Simulation summary

Calculations on MnGeSe4 in C2/m with rVV10 yield a DOS within ~0.2 eV of EF of 0.419 states/eV per atom, a near-EF spin polarization of -9.20 %, a Hill-averaged shear modulus GH of 17.61 GPa, a Young's modulus (Voigt–Reuss–Hill average) of 46.46 GPa, a largest single-site spin moment (m_max) of 2.758 μ_B and a Hill-averaged Poisson ratio of 0.319.